DFT results

wurtzite BeO [P63mc], interstitial Ta | DFT (r2SCAN) (remark: the spin is unsure; a lower state may be missing; this charge state isn't settled) | local moment on the Ta atom (charge -2, in its PAW sphere) 0.57 μB